(11$\bar{2}$0)-oriented Hf$_{4}$ZnInC$_{2}$ surface in No. 187, 8.2-Å-thick slab / PET-MAD-S 1.6 (machine-learned potential) / surface energy γ: 2.25 J/m2
(100)-oriented MgSc$_{2}$Au$_{2}$ surface in No. 127, 11.5-Å-thick slab / r2SCAN+D3(BJ) / surface energy γ: 1.80 J/m2
(110)-oriented Al$_{2}$Se$_{3}$ surface in No. 44, 14.5-Å-thick slab / PET-OMat-S (machine-learned potential) / surface energy γ: 0.34 J/m2
(110)-oriented Ta$_{5}$W$_{4}$Cu surface in No. 123, 9.1-Å-thick slab / PET-OMAD-S (machine-learned potential) / surface energy γ: 2.92 J/m2
(11$\bar{2}$0)-oriented BaMnWO$_{6}$ surface in No. 149, 7.6-Å-thick slab / GGA-PBEsol / surface energy γ: 0.88 J/m2
SrPdAgAs2 in P4/nmm, (100) surface, 8.8 Å film / PET-OMat-S (machine-learned potential) / surface energy γ: 0.68 J/m2
(010)-oriented Cd$_{2}$Hg$_{2}$STe$_{3}$ surface in No. 8, 9.0-Å-thick slab / r2SCAN+D3(BJ) (remark: doubtful: it includes the strain energy of another functional's geometry) / surface energy γ: 0.30 J/m2
(100)-oriented SrPdSi$_{3}$ surface in No. 107, 10.7-Å-thick slab / r²SCAN / surface energy γ: 0.87 J/m2
(101)-oriented Ti$_{2}$Ni$_{2}$Ga surface in No. 127, 9.6-Å-thick slab / HSE12s (remark: doubtful: it includes the strain energy of another functional's geometry) / surface energy γ: 2.15 J/m2
(110)-oriented ZrPdIn$_{2}$ surface in No. 63, 8.1-Å-thick slab / r2SCAN+rVV10 / surface energy γ: 1.72 J/m2
(100)-oriented Cs$_{2}$SnCl$_{3}$Br surface in No. 107, 8.2-Å-thick slab / r2SCAN+SOC (remark: doubtful: it includes the strain energy of another functional's geometry) / surface energy γ: 0.13 J/m2
RuSn4 in Ccce, (110) surface, 8.2 Å film / HSE (remark: doubtful: it includes the strain energy of another functional's geometry) / surface energy γ: 0.83 J/m2
Pt4Cu5Al in P-1, (100) surface, 8.4 Å film / GGA-PBEsol / surface energy γ: 2.08 J/m2
(001)-oriented La$_{5}$Ga$_{2}$ surface in No. 15, 4.3-Å-thick slab / HSE (remark: doubtful: it includes the strain energy of another functional's geometry) / surface energy γ: 0.92 J/m2
(100)-oriented MnFe$_{2}$Ni$_{3}$ surface in No. 12, 14.9-Å-thick slab / r²SCAN / surface energy γ: 2.27 J/m2
Ta3WMo2 in P4/mmm, (101) surface, 12.1 Å film / GGA-PBEsol / surface energy γ: 3.50 J/m2
(110)-oriented rocksalt NpSe surface, 12.1-Å-thick slab / GGA-PBEsol / surface energy γ: 1.29 J/m2
(100)-oriented V$_{10}$Mn surface in No. 12, 6.9-Å-thick slab / r2SCAN+rVV10 / surface energy γ: 3.28 J/m2
(11$\bar{2}$0)-oriented Y$_{3}$N$_{2}$ surface in No. 166, 3.5-Å-thick slab / r2SCAN+SOC (remark: doubtful: it includes the strain energy of another functional's geometry) / surface energy γ: 1.01 J/m2
EuHgPb in P63mc, (10-10) surface, 4.3 Å film / HSEsol (remark: doubtful: it includes the strain energy of another functional's geometry) / surface energy γ: 0.84 J/m2
(11$\bar{2}$0)-oriented RuCu surface in No. 187, 3.9-Å-thick slab / GGA-PBEsol / surface energy γ: 2.51 J/m2
(110)-oriented Pt$_{3}$Ni$_{7}$ surface in No. 25, 4.2-Å-thick slab / HSE (remark: doubtful: it includes the strain energy of another functional's geometry) / surface energy γ: 1.44 J/m2
(110)-oriented Heusler YCu$_{2}$In surface, 6.9-Å-thick slab / LDA (remark: doubtful: it includes the strain energy of another functional's geometry) / surface energy γ: 1.71 J/m2
(100)-oriented Y$_{5}$PtS$_{4}$ surface in No. 139, 5.9-Å-thick slab / HSE (remark: doubtful: it includes the strain energy of another functional's geometry) / surface energy γ: 1.14 J/m2
Ni4ZnAl3 in P4/mmm, (110) surface, 10.1 Å film / GGA-PBEsol / surface energy γ: 1.82 J/m2
Sr2GeNAs in P21/m, (010) surface, 5.9 Å film / HSE / surface energy γ: 0.51 J/m2
(001)-oriented K$_{4}$InBr$_{5}$ surface in No. 87, 13.1-Å-thick slab / HSE / surface energy γ: 0.09 J/m2
(11$\bar{2}$0)-oriented InGa$_{3}$BP$_{5}$ surface in No. 160, 7.6-Å-thick slab / HSE / surface energy γ: 0.54 J/m2
LaPdGaAl2 in Imm2, (100) surface, 8.6 Å film / BEEF-vdW (remark: doubtful: it includes the strain energy of another functional's geometry) / surface energy γ: 1.18 J/m2
Pb7S2Se2Te3 in P-1, (110) surface, 8.5 Å film / HSE / surface energy γ: 0.27 J/m2
Mn5ZnGa2 in I4/mmm, (100) surface, 5.6 Å film / r²SCAN (remark: doubtful) / surface energy γ: 1.32 J/m2
(010)-oriented NbFeP surface in No. 62, 7.1-Å-thick slab / GGA-PBEsol / surface energy γ: 3.22 J/m2